First-principles data

Compound  Symmetry  System  Functional  Lowest optical phonon at the zone centre (negative if imaginary) [cm⁻¹]
In2AlAsN4  #6  -  PET-MAD-S 1.6 (machine-learned potential)  79.48
Mg4SSe2Te  #121  -  PET-MAD-S 1.6 (machine-learned potential)  77.27
Hf2ZrN2  #160  -  PET-OMat-S (machine-learned potential)  93.66
Fe2Pt3Co7  #12  -  SevenNet-l3i5 (machine-learned potential)  -32.82
FePtAgCu  #119  -  MACE-MPA-0 (machine-learned potential)  97.08
Ni3ZnAg2Cu9  #8  -  PET-OMat-S (machine-learned potential)  56.61
MnTaMoIr  #216  -  PET-OMat-S (machine-learned potential)  152.3
TaWNb2Si4As4  #107  -  PBEsol  113.2
Zr7Mo  I4/mmm  -  EAM (force field)  32.27
Sr2PtHg  #160  -  PET-MAD-S 1.6 (machine-learned potential)  50.57
BaHg2BiSb  P21/m  -  PET-OMat-S (machine-learned potential)  17.06
C8H6N2S6  #14  at 1.5 GPa  r2SCAN+D3(BJ)  34.03
BaScGeF  P4/nmm  -  PBEsol  55.27
SrNbPO2  #123  -  MACE-MPA-0 (machine-learned potential)  -209.3
Al3P2As  #156  -  GFN1-xTB (tight binding)  60.50
SbCl5  P21/c  -  PET-MAD-S 1.6+D3(BJ) (machine-learned potential)  22.65